DFT results

crystal; space group; system; method; result
monoclinic Ni8GeSi7; Pm, #6; +1.5% axial strain in the [100] direction; DFT-PBE; "density of states within about 0.4 eV of the Fermi energy 0.296 states/eV per atom; σ (uniaxial, tension positive) 1.606 GPa"
trigonal yttrium scandium indium phosphide (Y3Sc2InP6); P3m1, #156; -; DFT (LDA); density of states within about 0.4 eV of the Fermi energy 0.183 states/eV per atom
B8NAs4Sb3; P3m1; -; DFT-PBE; density of states within about 0.4 eV of the Fermi energy 0.079 states/eV per atom
trigonal TaWS2Se2; P3m1, #156; -; AM05; density of states within about 0.4 eV of the Fermi energy 0.343 states/eV per atom